Calculated properties

rhombohedral Pd$_4$Te$_3$S$_5$ (R3) by PET-OMat-S (machine-learned potential) => bulk modulus 80 GPa
orthorhombic Ge$_2$SSe (Pmn2$_1$), aluminum dopant on a germanium site (next to 3 S), 1 in every 16 substituted by r2SCAN (remark: doubtful: it includes the strain energy of another functional's geometry) => substitution energy -0.13 eV
cubic IrAg$_3$ (Pm$\bar{3}$m) by r2SCAN => calculated band gap 0.00 eV
CdMgZn3O5 (Cm) by SevenNet-0 (machine-learned potential) => volume 13.2 Å³/atom